{"compound": "amorphous In-Ga-O with In:Ga = 2:1", "system": "O atom (bonded to 3 In and 1 Ga; 3.91 Å from the defect) at interstitial H (charge -1; as H on metal; nearest metals In at 1.8 Å, In at 2.2 Å, In at 2.5 Å, In at 3.0 Å and In at 3.2 Å)", "method": "DFT (r2SCAN)", "remark": "not checked against measurements; a learned potential made the glass; usually not the lowest form at this charge; includes a lasting rearrangement of the glass; without the cell's charged background, about 0.2 eV higher per unit of positive charge; with the core hole its sign may differ", "ΔEB(O 1s, initial state) with respect to the pristine-film O average [eV]": 0.22, "initial-state oxygen 1s core-electron binding energy minus that of the same atom without the defect [eV]": -0.12}
{"compound": "amorphous SiO2 surface with a coverage of 4.1 OH/nm²", "system": "etch step (*O)2SiF2 + HBr(g) → (*O)SiBrF2 + *OH (HBr breaking the Si-O back bond; once the site has reacted with 1 HF), at the Si that starts bonded to F at 1.57, F at 1.58, O at 1.60 and O at 1.61 Å, whose 1.61 Å bond breaks, 1.45 nm² cell", "method": "transition-state theory on HSE06-D3(BJ)//r²SCAN+rVV10 with a CCSD(T) cluster correction", "remark": "r2SCAN+rVV10 missed its lab check on barriers; one patch of a glass that a learned potential made; one site of one small amorphous model; the surface is metastable, as it has a lower form", "log10 reaction rate (s⁻¹ per free site, from gas, 1 Torr, 25 °C)": -17.8, "log10 reaction rate (s⁻¹ per free site, from gas, 1 Torr, 250 °C)": -9.3, "log10 reaction rate (s⁻¹ per free site, from gas, 1 Torr, 600 °C)": -4.7, "common logarithm of the rate coefficient in s⁻¹ for crossing the barrier from the adsorbed state at 25 °C": -14.9, "common logarithm of the rate coefficient in s⁻¹ for crossing the barrier from the adsorbed state at 250 °C": -3.4, "common logarithm of the rate coefficient in s⁻¹ for crossing the barrier from the adsorbed state at 600 °C": 2.6}
{"compound": "gas-phase reaction InBr3(CO)⁻ (weakly bound complex) → InBr2(CO) + Br⁻", "method": "ωB97M-V//ωB97X-D3(BJ)", "remark": "not checked against measurements", "ΔE of dissociation at 0 K [eV]": 2.23}
{"compound": "isolated neutral Ne–Ti atom pair", "system": "lowest electronic state found, relative to the separate atoms", "method": "scalar-relativistic CCSD(T)", "remark": "not checked against measurements", "interaction potential at an internuclear distance of 1.5 Å [eV]": 5.558, "interaction potential at an internuclear distance of 1.6 Å [eV]": 3.589, "interaction potential at an internuclear distance of 1.8 Å [eV]": 1.627, "interaction potential at an internuclear distance of 2 Å [eV]": 0.879, "interaction potential at an internuclear distance of 2.2 Å [eV]": 0.561, "interaction potential at an internuclear distance of 2.4 Å [eV]": 0.386}
{"compound": "reaction InHF2(g) → InHF(g) + F(g)", "method": "PBE0-D3(BJ)//ωB97X-D3(BJ)", "remark": "not checked against measurements", "bond strength (BDE, 0 K) [eV]": 4.60}
{"compound": "a-InGaZnO4 at a low density of 4.75 g/cm³", "system": "O vacancy (charge +1; the missing O was bonded to 2 In and 1 Ga; nearest metals In at 1.8 Å, Ga at 2.0 Å, Zn at 3.0 Å, In at 3.1 Å and Ga at 3.4 Å)", "method": "HSE06 on r²SCAN geometries", "remark": "not checked against measurements; a learned potential made the glass; this form is never the stable one in HSE06", "second-moment width √M2 of the full In, Ga and H ESR hyperfine envelope [mT]": 203.4, "square root of the second central moment of the full EPR spectrum due to In, Ga and H hyperfine interactions without the nucleus contributing most [mT]": 29.3, "spin-density participation ratio normalised to a cell of about 170 atoms": 0.044}
{"compound": "SrIn4", "space_group": "I4/mmm", "system": "r2SCAN structure", "method": "DFT (PBEsol)", "mean Fermi velocity vF [×10⁵ m/s]": 9.52}
{"compound": "pseudomorphic Zn on Nb(110)", "method": "r²SCAN+rVV10", "lower principal misfit strain (positive if stretched) (against its own hcp (0001)) [%]": 3.7, "higher principal misfit strain (positive if stretched) (against its own hcp (0001)) [%]": 27.0, "biaxial misfit strain relative to bcc (110) at equal atomic volume (tensile positive) [%]": 7.9}
{"compound": "gaseous Re(OH)4", "system": "name: tetrahydroxorhenium", "method": "binary-encounter-Bethe (BEB) theory on Hartree-Fock orbitals with an ωB97M-V threshold", "remark": "not checked against measurements; its ionization threshold is unsure; Hartree-Fock's electronic state may differ from DFT's", "peak electron-impact TICS [Å²]": 11.4, "electron energy at the ionization cross section maximum [eV]": 93}
{"compound": "C2H6 adsorbed on the bare (110) facet of W", "system": "coverage 0.88 per nm², intact", "method": "r²SCAN+rVV10", "remark": "this method missed its lab check", "binding energy to the surface (negative if bound) [eV]": -0.32}
{"compound": "a free-standing (011) film of 8 cation layers cut from polar orthorhombic (Pca21) HfO2", "system": "polar axis c, 1×2 cell, with 1 × (F⁻ added on the positive face and O replaced by F on the negative face) per 74 Å² cell", "method": "LDA on r²SCAN+rVV10 geometries", "remark": "not checked against measurements; includes the effect of the field from its faces' net charge", "slab excess energy over the bulk crystal and isolated HF and H2O at 0 K, divided by the combined area of both faces [J m⁻²]": 1.502, "E_form referenced to monoclinic P21/c bulk and free molecular HF and H2O at 0 K [meV per cation]": 483.8}
{"compound": "reaction AlCpI* → AlI* + (Cp)* on Al-terminated θ-CuAl2(001)", "method": "optB88-vdW//rev-vdW-DF2", "remark": "this method puts whole depositions too far uphill", "reaction energy with each species adsorbed separately [eV]": 0.00}
{"compound": "SiClF3(ads) → SiF3(ads) + Cl(ads) on tetragonal MoSi2(110) (Mo/Si termination)", "method": "optB88-vdW//rev-vdW-DF2", "remark": "the same calculation in rev-vdW-DF2 missed its lab check", "barrier height from the adsorbed reactant to the transition state [eV]": 0.37, "ETS relative to the gas-phase reactant [eV]": -0.16}
{"compound": "gas-phase dissociative electron attachment e⁻ + SiI(OMe) → SiI⁻ + OCH3", "method": "B2GP-PLYP-D3(BJ)//ωB97X-D3(BJ)", "remark": "not checked against measurements", "thermodynamic energy threshold E_thr at 0 K [eV]": 3.22}
{"compound": "Si(111), with one H on each top Si atom", "system": "etch step (*Si)SiHF2 + HCl(g) → *SiH + SiHClF2(g) (HCl breaking the last Si-Si back bond), 1.15 nm² cell", "method": "transition-state theory on rev-vdW-DF2//r²SCAN+rVV10", "remark": "r2SCAN+rVV10 missed its lab check on barriers", "log10 reaction rate (s⁻¹ per free site, from gas, 1 Torr, 25 °C)": -16.4, "log10 reaction rate (s⁻¹ per free site, from gas, 1 Torr, 250 °C)": -8.4, "log10 reaction rate (s⁻¹ per free site, from gas, 1 Torr, 600 °C)": -4.1, "common logarithm of the rate coefficient in s⁻¹ for crossing the barrier from the adsorbed state at 25 °C": -10.0, "common logarithm of the rate coefficient in s⁻¹ for crossing the barrier from the adsorbed state at 250 °C": -1.0}
{"compound": "Si/Ti-terminated (131) surface of C54-type TiSi2 with an adsorbed CH layer (lattice constants a < b < c)", "system": "1.11 nm² cell", "method": "rev-vdW-DF2", "φ (coverage 0.9 nm⁻²) [eV]": 4.27, "average Bader charge per adsorbate at a coverage of 0.9 nm⁻² [e]": -1.83, "φ (coverage 3.6 nm⁻²) [eV]": 4.05, "average Bader charge per adsorbate at a coverage of 3.6 nm⁻² [e]": -1.73, "φ (coverage 5.4 nm⁻²) [eV]": 4.04, "average Bader charge per adsorbate at a coverage of 5.4 nm⁻² [e]": -1.71}